Computed values

otherwise clean Si$_{0.5}$Ge$_{0.5}$(001)-(2×1) coherently strained to Si (−2.0% strain), reaction SnH2* → SnH* + H* (decomposition of an adsorbed fragment; the group's H moves to a surface Ge atom that is bonded to its site) bridging neighbouring atoms of two dimers in one row (Si and Si), periodic surface cell, 2.36 nm²
functional: r2SCAN+rVV10
remark: a state with two lone dangling bonds may have a lower, spin-polarized form; one random arrangement of the alloy
ΔZPE of reaction: 0.00 eV

a-Si:H (10% H, H$_{12}$Si$_{108}$ cell), reaction Si-Si + HBr → Si-Br + H-Si of one molecule with one Si-Si bond, for a typical Si–Si bond of 2.35 Å, with 4 Si neighbors on the attacked atom and 4 on the leaving atom, whose other bonds make angles of 98°, 100° and 102° with this bond
functional: r2SCAN+rVV10
remark: a learned potential made the glass; some cells of the glass have a lower form; the molecule splits at another bond first
zero-point energy correction to the reaction energy (relative to the free gas and the empty glass): 0.07 eV

H-Si(110) surface with each top Si atom singly terminated, etch step (*Si)(*SiH)2SiH + Cl2(g) → (*Si)(*SiH)SiHCl + *SiHCl (Cl2 breaking the Si-Si chain bond), supercell cross-section 1.25 nm²
functional: r2SCAN+rVV10
zero-point term in the energy of reaction, referenced to the separated reactants: 0.08 eV

clean (110) surface of W, reaction Cl* + SiH3* → SiH3Cl (ligand's removal by a reducing agent's fragment; following SiH3Cl → SiH3* + Cl*; the grafted Si is bonded to three W of the surface), periodic surface cell, 1.13 nm²
functional: r2SCAN+rVV10
ΔZPE of reaction (to separated products): 0.03 eV

adsorbate-free AlN(11$\bar{2}$0), reaction GaCl3(g) → GaCl2* + Cl* (dissociative adsorption; GaCl2 goes to the Al atom and Cl to the N atom) at two bonded surface atoms (bare Al and bare N), slab area 1.07 nm² per cell
functional: r2SCAN+rVV10
remark: other bonds change too
ZPE correction to ΔE$_{r}$, separated reactants → product: 0.00 eV

α-cristobalite SiO2(101) with 4.9 single silanols per nm², etch step (*O)SnF3 + H2O(g) → *OH + SnF3(OH)(g) (H2O breaking the last Sn-O back bond; once the site has reacted with 2 HF; Sn in place of the reacting Si atom; the site also has a dative bond to *OH), 1.63 nm² cell
functional: r2SCAN+rVV10
remark: other bonds change too
ΔE$_{ZPE}$ (separated reactants → separated products): 0.02 eV

clean TiN(100) slab, etch step XeF2(g) → 2 F (each on 1 Ti) + Xe (near the surface, with no covalent bond to it) (XeF2 breaking its Xe-F bond), 1.16 nm^2 surface supercell
functional: r2SCAN+rVV10
zero-point correction to ΔE$_{r}$, infinitely separated reactants to product: 0.02 eV

amorphous-phase WO$_{3}$, reaction W-O + H2S → W-SH + H-O of one molecule with one W-O bond, scission of a representative 2.02 Å bond, with 5 O around the attacked tungsten and 2 W subtending 170° at the leaving oxygen
functional: r2SCAN+rVV10
remark: a learned potential made the glass; other bonds change too; its cells are open ones, with large voids; the attacked bond doesn't fully break
zero-point energy correction to the reaction energy (relative to the free gas and the empty glass): 0.15 eV

bare GaAs(110), etch step (*AsH)(*F)GaF2 → the surface without it + GaF3(g) (GaF3 leaving; once the site has reacted with 3 HF), 1.35 nm² cell
functional: r2SCAN+rVV10
ΔZPE of reaction to the separated products: -0.04 eV

MgF2(110), ligand transfer F* + AlCl(CH3)2 → Cl* + AlF(CH3)2, which hands Cl to a top Mg atom (originally bonded to 5 F), 1.58 nm² cell
functional: r2SCAN+rVV10
remark: the ligand ends on another atom
ZPVE correction to ΔE$_{rxn}$ (separated products relative to separated reactants): -0.01 eV

amorphous-phase MgSiO$_{3}$, reaction Si-O + HCl → Si-Cl + H-O of one molecule with one Si-O bond, at a representative 1.62 Å Si–O bond, with the attacked Si coordinated by 4 O, and the leaving O by 1 Si and 2 Mg at 97° and 129° to that bond
functional: r2SCAN+rVV10
remark: a learned potential made the glass; other bonds change too; the molecule splits at another bond first
zero-point energy correction to the reaction energy (relative to the free gas and the empty glass): 0.17 eV

bare (0001) surface of hexagonal La$_{2}$O$_{3}$, etch step *LaF + HF(g) → *LaF-F + H (on 1 O) (HF splitting its H-F bond; once the site has reacted with 1 HF), supercell cross-section 1.20 nm²
functional: r2SCAN+rVV10
zero-point term in the energy of reaction, referenced to the separated reactants: 0.10 eV

amorphous Zr2Al2O7, reaction Zr-O + HCl → Zr-Cl + H-O of one molecule with one Zr-O bond, at one 2.17 Å bond picked for a low transition state and for a low product, with the attacked Zr bonded to 7 O, and the leaving O to 1 Al and 2 Zr at angles of 99° and 138° to the bond
functional: r2SCAN+rVV10
remark: a learned potential made the glass; other bonds change too; the molecule falls apart with no barrier; the attacked bond doesn't fully break
zero-point energy correction to the reaction energy (relative to the free gas and the empty glass): 0.17 eV

H-Ge(111) surface with each top Ge atom singly terminated, etch step H(g) → H (on the site's neighbour Ge), with the surface's Ge-Ge parted (the first reaction of H• near the Ge-Ge back bond of (*Ge)3GeH), supercell cross-section 1.25 nm²
functional: r2SCAN+rVV10
zero-point term in the energy of reaction, referenced to the separated reactants: 0.19 eV

RuAl(110) with 1.0 F per nm² on its terrace, etch step *Ru + *F → RuF(g) (the Ru is an adatom, and takes F from the terrace), 1.00 nm^2 surface supercell
functional: r2SCAN+rVV10
remark: r2SCAN+rVV10's magnetism here may be an artefact; the open-shell product is less sure
ΔZPE of reaction with the products at infinite separation: -0.04 eV